DFT results

Calculations on a two-dimensional crystal of ordered In0.5Ga0.5Te with PBEsol yield a calculated E_g of 1.3 eV. Calculations on a two-dimensional crystal of WSSe with LDA (remark: doubtful) yield a conduction band minimum below the vacuum level of 4.2 eV. Calculations on CdZn3SSe3 (space group R3m) (-2% uniaxial strain along [1-100]) with r2SCAN yield a cell length c of 9.968 angstrom, a ρ_calc of 5.178 g cm⁻³, a nearest-neighbor distance averaged over all atoms of 2.416 angstrom, a minimum first-shell distance around Zn of 2.361 angstrom, a longest Zn–X distance (X = first-shell neighbor) of 2.468 angstrom and an avg. transverse strain ε_T of 0.658 %. Calculations on ordered NbS0.5Se1.5 (space group P3m1) with PBE+rVV10L yield an electronic DOS in a window of about ±0.2 eV centered on the Fermi energy of 0.913 states/eV per atom. Calculations on ordered Mg0.5Zn0.5O (space group R-3m) with PBE+D3(BJ) (remark: doubtful: it includes the strain energy of another functional's geometry) yield an enthalpy of formation of -2.1 eV per atom. With HSE06, we obtain for cubic SrF2 (space group Fm-3m) (at 2 GPa) a calculated minimum direct band gap of 9.088 eV. With PBEsol, we obtain for SnSi2 (space group I4/mmm) a volume per atom of 19 Å3/atom. Calculations on MoNbS4 (space group P-6m2) with PBEsol+SOC yield an electronic DOS in a window of about ±0.2 eV centered on the Fermi energy of 0.447 states/eV per atom.